{"compound": "porous organosilicate glass (SiCOH) with a CH3:Si ratio of 2:3 (Si27C18O45H54 model)", "system": "reaction Si-CH3 + CH3OH → Si-OCH3 + CH4 of one molecule with one Si-CH3 bond, at one 1.85 Å bond picked for a low product, with the attacked Si bonded to 3 O and 1 C, and the leaving C to 3 H and 1 Si at angles of 111°, 111° and 112° to the bond, at the transition state", "method": "r²SCAN+rVV10", "remark": "the glass is a bond-switching model", "partial-Hessian imaginary frequency (remaining host atoms fixed) [cm^-1]": 960, "distance between the attacked Si and the leaving C [Å]": 2.19, "interatomic distance from the attacked Si center to the O of the reacting molecule [Å]": 1.89, "d(O_molecule–H_transferred) [Å]": 1.29, "interatomic distance between the departing C and the migrating H [Å]": 1.30}
{"compound": "amorphous phase of ZnSnO3", "system": "reaction Zn-O + NH3 → Zn-NH2 + H-O of one molecule with one Zn-O bond, barrier top at a typical 2.09 Å bond, attacked Zn 4-fold coordinated by O, leaving O bound to 2 Sn and 1 Zn at 95° and 140° to the bond", "method": "r²SCAN+rVV10", "remark": "a learned potential made the glass; other bonds change too", "partial-Hessian imaginary frequency (remaining host atoms fixed) [cm^-1]": 518, "distance between the attacked Zn and the leaving O [Å]": 3.07, "interatomic distance from the attacked Zn center to the N of the reacting molecule [Å]": 2.00, "d(N_molecule–H_transferred) [Å]": 1.41, "interatomic distance between the departing O and the migrating H [Å]": 1.14}
{"compound": "amorphous phase of La2Si2O7", "system": "reaction Si-O + CH3OH → Si-OCH3 + H-O of one molecule with one Si-O bond, at the saddle point for breaking a typical 1.66 Å bond between the Si under attack (4 O neighbors) and the leaving O (2 Si neighbors, bond angle 118°)", "method": "r²SCAN+rVV10", "remark": "a learned potential made the glass; other bonds change too", "partial-Hessian imaginary frequency (remaining host atoms fixed) [cm^-1]": 126, "distance between the attacked Si and the leaving O [Å]": 1.86, "interatomic distance from the attacked Si center to the O of the reacting molecule [Å]": 1.97, "d(O_molecule–H_transferred) [Å]": 1.42, "interatomic distance between the departing O and the migrating H [Å]": 1.06}
{"compound": "amorphous phase of GeS2", "system": "reaction S-S + H2O → S-OH + H-S of one molecule with one S-S bond, at one 2.05 Å bond picked for a low product, with the attacked S bonded to 2 S, and the leaving S to 1 S and 1 Ge at an angle of 98° to the bond, at the transition state", "method": "r²SCAN+rVV10", "remark": "a learned potential made the glass", "partial-Hessian imaginary frequency (remaining host atoms fixed) [cm^-1]": 111, "distance between the attacked and leaving S atoms [Å]": 3.54, "interatomic distance from the attacked S center to the O of the reacting molecule [Å]": 1.92, "d(O_molecule–H_transferred) [Å]": 1.09, "interatomic distance between the departing S and the migrating H [Å]": 1.75}